ScPdLiAl [I-4m2] | BLYP | calculated bandgap energy 0.00 eV
Cs3K2AuBi2 [R-3m], +3.6% shear strain between [0001] and [11-20] | DFT-HSE06 | calculated bandgap energy 0.97 eV
Y2Pt [Pnma] | SG4 | calculated bandgap energy 0.00 eV
monoclinic TaNbPdSe6 [Cm] | rVV10 | calculated bandgap energy 0.00 eV
LaYO2Te [I4mm], -0.8% biaxial strain in the (001) plane | DFT-r2SCAN | calculated bandgap energy 2.02 eV
monoclinic Y2Cr2C3 [C2/m] | DFT-HSE06 | calculated bandgap energy 0.00 eV
monoclinic PdNiGe2 [P2_1/m], -2.4% uniaxial strain parallel to [001] | DFT-HSE06 | calculated bandgap energy 0.00 eV
tetragonal VRh [P4/mmm], under 12 GPa pressure | GW (G0W0@PBEsol) | calculated bandgap energy 0.00 eV
orthorhombic GaAl5As6 [Pmm2], under 2 GPa pressure | GW (G0W0@PBE) | calculated bandgap energy 1.90 eV
trigonal SnMo2Se8 [P-3m1] | TPSS | calculated bandgap energy 0.00 eV
trigonal SnSi3 [P3m1] | MS-PBEl | calculated bandgap energy 0.00 eV
orthorhombic SrS3 (strontium trisulfide) [Aea2], biaxial ε∥ = +2.4%, (001) plane | DFT-r2SCAN | calculated bandgap energy 1.36 eV